C substituting for O, with H added, near the a-SiO2/a-InGaZnO4 interface, 6.4 Å into the amorphous InGaZnO4 from interface 2 by TASK (remark: one site in one model; the glass itself may hold the carrier; includes a wider rearrangement of the stack; an unsure charge correction; its depth differs with its charge; the same calculation in HSE06 missed its lab check) → transition level above valence band of amorphous InGaZnO4 (+5/+3) 2.12 eV